Calculated properties

Crystal & System & Theory & Remark & Length of the new Mo-O bond in the product [Å] & Length of the new Cl-Si bond in the product [Å] \\
\hline
amorphous SiO2 dried to 1.4 free OH per nm², with strained Si atoms exposed & reaction MoCl5 → MoCl4* + Cl* (opening one of the surface's Si-O bonds), 1.45 nm² supercell & r2SCAN+rVV10 & one patch of a glass that a learned potential made; the slab has a lower form & 1.80 & 2.03 \\